Computed values

Al/Ta co-substituted Pca2₁ ZrO2 (Al on 3.12% of cation sites, Ta on 3.12% of cation sites), relaxed lattice parameters and positions (zero stress), one Zr30AlTaO64 SQS, no configurational averaging by DFT (r2SCAN) => ⟨ε^S⟩, static relative permittivity 26.6, ε11^S (static, a = long axis) 21.7, static dielectric tensor component ε22 at constant strain 28.9, static dielectric constant parallel to the polarization axis c at constant strain 29.1
BSG (Si30B8O72, B:Si = 4:15), one H2 molecule, transition state, bottleneck of one cell, ring atoms: 6 Si, 2 B and 8 O, center to nearest atom of unperturbed glass: 2.05 Å, shortest contact: 2.11 Å for H–O by r2SCAN+rVV10 (remark: the glass is a bond-switching model) => net Bader charge on the molecule 0.00 e, separation of the bonded atoms in the molecule 0.738 angstrom, largest single-atom displacement of the glass network 0.29 angstrom, glass-network distortion energy ΔE_dist 0.16 eV
4-atom copper nucleus on the clean monoclinic HfO2(-111) surface, unreacted with the surface by r2SCAN+rVV10 (remark: this method missed its lab check) => energy of the heaped or upright form less the flat-lying form 0.30 eV
β-Si3N4(0001) with 6.0 OH/nm² and 6.0 NH/nm², (ethylcyclopentadienyl)(pyrrolyl)ruthenium adsorbed, in-plane cell area 1.50 nm² by transition-state theory on ωB97M-V//r2SCAN+rVV10 (remark: not checked against measurements; the slab has a lower form) => Arrhenius parameter Ea of molecular desorption at 250 °C 0.97 eV, log10 of the molecular desorption rate constant in s⁻¹ at 150 °C 6.6, log10 of the molecular desorption rate constant in s⁻¹ at 250 °C 8.9, log10 of the molecular desorption rate constant in s⁻¹ at 350 °C 10.4, log10 of the molecular desorption rate constant in s⁻¹ at 450 °C 11.4